α-quartz SiO₂, Ge_{Si}-P_{Si} associate, in the q = +1 charge state by DFT-r2SCAN → Q_O (Bader, single atom at r = 0.6 Å from the defect centre) -1.46 e, Q_O (Bader, single atom at r = 2.2 Å from the defect centre) -1.59 e, Q_O (Bader, single atom at r = 2.3 Å from the defect centre) -1.44 e, Q_O (Bader, single atom at r = 2.6 Å from the defect centre) -1.59 e, net Bader charge of one oxygen atom located 2.7 Å from the center of the defect, for the lower-valued of 2 kinds of site there -1.59 e, Bader charge on a single O atom at 2.7 Å from the defect centre, the higher of 2 distinct values there -1.44 e
monoclinic HfO₂, Fᵢ, in the q = -1 charge state by DFT-r2SCAN → Q_O (Bader, single atom at r = 4.2 Å from the defect centre) -1.35 e, Q_Hf (Bader, single atom at r = 4.4 Å from the defect centre) 2.64 e, Q_O (Bader, single atom at r = 4.6 Å from the defect centre) -1.27 e
2H-WSe₂, Cl_{Se}-O_{Se} associate, 2H polytype, at the measured lattice, charge +1, atom: O with 3 W at 2.06 to 2.07 Å, part of the defect by DFT-r2SCAN → O Bader charge q (ground state) -1.12 e
amorphous Al₂O₃ with 7.2 OH groups/nm², O atom (bonded to H and C, and to Al of the surface) of intact adsorbed tBuOH, adsorbed at a surface density of 0.90 × 10¹⁴ per cm² by r²SCAN on r²SCAN+rVV10 geometries (remark: one small patch, and a learned potential made the glass; the surface is metastable, as it has a lower form) → ground-state q_Bader(O) -1.28 e, QTAIM charge of O in the presence of the core hole, including the hole's charge -0.80 e, gain in QTAIM electron population of the adsorbate due to the core hole (exaggerates the charge transfer) 0.11
(0001)-oriented β-Si₃N₄ with surface concentrations of 6.0 × 10¹⁴ NH₂/cm² and 6.0 × 10¹⁴ NH/cm², O atom (in CO; bonded to C; accepting an H bond from N) of reacted CO (turned into CH2NO (with NH2 from the slab, on Si)), adsorbed at a surface density of 0.67 × 10¹⁴ per cm² by r²SCAN on r²SCAN+rVV10 geometries (remark: other products may be lower; less sure, as electrons probably drifted into a level that the hole pulls down) → QTAIM charge of O in the presence of the core hole, including the hole's charge -0.70 e, gain in QTAIM electron population of the adsorbate due to the core hole (exaggerates the charge transfer) 0.47
ZnGaInO₄ (space group P2/m), Sn_{Ga}-V_{O} associate, Ga and Zn ordered in rows, charge +1, on the O site with 2 Ga at 1.88 to 2.15 Å and 2 Zn at 1.97 Å, atom: O with 1 Ga at 1.86 Å, 2 Zn at 2.01 to 2.02 Å and 1 Sn at 2.25 Å, 2.3 Å from the defect by DFT-r2SCAN → O Bader charge q (ground state) -1.30 e, defect-induced change in the Bader charge on oxygen 0.00 e
monoclinic ZrO2 (space group P21/c), Hf on Zr's site, charge 0, atom: O with 2 Zr at 2.05 to 2.16 Å and 1 Hf at 2.06 Å, 2.1 Å from the defect by DFT-r2SCAN → O Bader charge q (ground state) -1.30 e, defect-induced change in the Bader charge on oxygen 0.00 e
Si(100)-(2×1), with one OH and one H on each dimer, and every OH on the same side of the row, O atom (bonded to 2 Si of the surface) of reacted RuO4 (split into O2Ru (on Si) and 2 × O (on Si)), coverage 0.85 per nm² by r²SCAN on r²SCAN+rVV10 geometries (remark: other products may be lower) → ground-state q_Bader(O) -1.64 e, QTAIM charge of O in the presence of the core hole, including the hole's charge -0.98 e, gain in QTAIM electron population of the adsorbate due to the core hole (exaggerates the charge transfer) 0.38